monoclinic hafnium dioxide (P21/c, #14), Re at the Hf position (Re_Hf), M_tot = 1 μ_B at q = -4, M_tot = 0 μ_B at q = -5 by DD-r2SCAN + one-dimensional multiphonon theory with HSE06 coupling (remark: an unsure charge correction; the repulsion is overstated; such values missed their lab check badly, and real capture can be far faster) => electron capture cross-section σn at 300 K via direct multiphonon emission, defect charge q = -4 before capture 1.3e-21 cm²
hexagonal gallium(III) nitride, Si at the N position (Si_N), M_tot = 2 μ_B at q = +1, M_tot = 1 μ_B at q = 0 by HSE06 + one-dimensional multiphonon theory (remark: one charge is never the lowest (negative U); the same atoms are lower as another defect; from an extrapolated curve; such values missed their lab check badly, and real capture can be far faster) => direct MPE hole capture cross section at 300 K (initial charge 0) 5.9e-17 cm², direct MPE hole capture cross section at 150 K (initial charge 0) 3.8e-17 cm², direct MPE hole capture cross section at 450 K (initial charge 0) 1.1e-16 cm², Cp (300 K, direct multiphonon capture, defect charge q = 0 before capture) 5.9e-10 cm³/s, Ea(σp) near 300 K, q = 0 before capture 0.03 eV
monoclinic zirconium oxide, W at the Zr position (W_Zr), M_tot = 0 μ_B at q = +2, M_tot = 1 μ_B at q = +1 by DD-r2SCAN + one-dimensional multiphonon theory with HSE06 coupling (remark: other routes probably dominate; such values missed their lab check badly, and real capture can be far faster) => electron capture cross-section σn at 300 K via direct multiphonon emission, defect charge q = +2 before capture 2.5e-20 cm²
indium gallium zinc oxide (InGaZnO4) (P2/m, #10), Sb at the Ga position (Sb_Ga), cation-ordered cell, M = 0 μB at charge +2, M = 1 μB at charge +1 by r2SCAN + one-dimensional multiphonon theory with HSE06 coupling (remark: one charge is never the lowest (negative U); from an extrapolated curve; near or past the s-wave limit, so it only shows fast capture; such values missed their lab check badly, and real capture can be far faster) => electron capture cross-section σn at 300 K via direct multiphonon emission, defect charge q = +2 before capture 6.3e-14 cm²
α-quartz silicon dioxide (P3221, #154), pair made of a vacant O site and Hf at the Si position (Va_O–Hf_Si), M_tot = 0 μ_B at q = 0, M_tot = 1 μ_B at q = -1 by HISS + one-dimensional multiphonon theory with HSE06 coupling (remark: the same atoms are lower as another defect; from an extrapolated curve; such values missed their lab check badly, and real capture can be far faster) => electron capture cross-section σn at 300 K via direct multiphonon emission, defect charge q = 0 before capture 7.2e-15 cm²
β-Si3N4 (P63/m), interstitial C, net spin 1 μB at charge -1 and 0 μB at charge -2, in a metastable form at charge -1 by r2SCAN + one-dimensional multiphonon theory with HSE06 coupling (remark: from an extrapolated curve; other routes probably dominate; near or past the s-wave limit, so it only shows fast capture; depends on where the coupling is taken; such values missed their lab check badly, and real capture can be far faster) => direct MPE hole capture cross section at 300 K (initial charge -2) 5.4e-14 cm²
4H-carborundum (P63mc, #186), Se at the C position (Se_C), C_h site, net magnetic moment 1 μB when the charge is +1 and 0 μB when it is 0 by DD-r2SCAN + one-dimensional multiphonon theory with HSE06 coupling (remark: from an extrapolated curve; near or past the s-wave limit, so it only shows fast capture; such values missed their lab check badly, and real capture can be far faster) => electron capture cross-section σn at 300 K via direct multiphonon emission, defect charge q = +1 before capture 1.7e-13 cm²
diamond cubic elemental silicon (Fd-3m, #227), pair made of H in an interstitial position and C in an interstitial position (H_i–C_i), M_tot = 1 μ_B at q = 0, M_tot = 0 μ_B at q = -1 by HSE06 + one-dimensional multiphonon theory (remark: such values missed their lab check badly, and real capture can be far faster) => electron capture cross-section σn at 300 K via direct multiphonon emission, defect charge q = 0 before capture 1.7e-14 cm², electron capture cross-section σn at 150 K via direct multiphonon emission, defect charge q = 0 before capture 1.7e-14 cm², electron capture cross-section σn at 450 K via direct multiphonon emission, defect charge q = 0 before capture 1.5e-14 cm², direct multiphonon rate coefficient for electron capture at T = 300 K into the defect with initial charge q = 0 3.6e-07 cm³/s, Ea of the electron capture cross section around 300 K, defect initially in charge state 0 -0.01 eV
HfZrO4 (Pc), Ga on Hf's site, net spin 1 μB at charge 0 and 0 μB at charge -1 by HSE06 + one-dimensional multiphonon theory (remark: the same atoms are lower as another defect; the host also self-traps holes; from an extrapolated curve; near or past the s-wave limit, so it only shows fast capture; such values missed their lab check badly, and real capture can be far faster) => direct MPE hole capture cross section at 300 K (initial charge -1) 1.5e-13 cm², direct MPE hole capture cross section at 150 K (initial charge -1) 2.9e-13 cm², direct MPE hole capture cross section at 450 K (initial charge -1) 1e-13 cm², Cp (300 K, direct multiphonon capture, defect charge q = -1 before capture) 1.1e-06 cm³/s, Ea(σp) near 300 K, q = -1 before capture -0.03 eV
wurtzite zinc(II) oxide (P63mc, #186), pair made of H in an interstitial position and a vacant O site (H_i–Va_O), spin-polarized, total moment 0 μB at charge state +3 and 1 μB at charge state +2, not the lowest-energy structure but a metastable one at charge state +2 by r2SCAN + one-dimensional multiphonon theory with HSE06 coupling (remark: one charge is never the lowest (negative U); the pair isn't bound at some charges; from an extrapolated curve; near or past the s-wave limit, so it only shows fast capture; such values missed their lab check badly, and real capture can be far faster) => electron capture cross-section σn at 300 K via direct multiphonon emission, defect charge q = +3 before capture 5.7e-12 cm²
bixbyite indium sesquioxide, S at the O position (S_O), M_tot = 1 μ_B at q = +1, M_tot = 0 μ_B at q = 0 by HISS + one-dimensional multiphonon theory with HSE06 coupling (remark: one charge is never the lowest (negative U); other routes probably dominate; such values missed their lab check badly, and real capture can be far faster) => electron capture cross-section σn at 300 K via direct multiphonon emission, defect charge q = +1 before capture 2.4e-15 cm²
beta-gallia (C2/m, #12), pair made of a vacant O site and a vacant O site (Va_O–Va_O), O sites with 3 Ga ligands, mean bond length 1.91 Å, and 3 Ga ligands, mean bond length 1.87 Å, net spin moment 1 μB when the charge is +3 and 0 μB when it is +2, metastable geometry at charge +3 by DD-r2SCAN + one-dimensional multiphonon theory with HSE06 coupling (remark: one charge is never the lowest (negative U); the pair isn't bound at some charges; the host also self-traps holes; the repulsion is overstated; such values missed their lab check badly, and real capture can be far faster) => direct MPE hole capture cross section at 300 K (initial charge +2) 3.5e-24 cm²
diamond-cubic germanium, pair made of H in an interstitial position and a monovacancy (H_i–Va_Ge), M_tot = 0 μ_B at q = -1, M_tot = 1 μ_B at q = -2 by DD-r2SCAN + one-dimensional multiphonon theory with HSE06 coupling (remark: the spin is unsure; depends on the cell's size; other routes probably dominate; such values missed their lab check badly, and real capture can be far faster) => electron capture cross-section σn at 300 K via direct multiphonon emission, defect charge q = -1 before capture 9.3e-21 cm²
zinc-blende SiGe, Rh at the Si position (Rh_Si), chemically ordered alloy, total spin moment of 1 μ_B in the 0 charge state and 0 μ_B in the -1 charge state by DD-r2SCAN + one-dimensional multiphonon theory with HSE06 coupling (remark: the same atoms are lower as another defect; from an extrapolated curve; depends on where the coupling is taken; such values missed their lab check badly, and real capture can be far faster) => electron capture cross-section σn at 300 K via direct multiphonon emission, defect charge q = 0 before capture 1.6e-15 cm²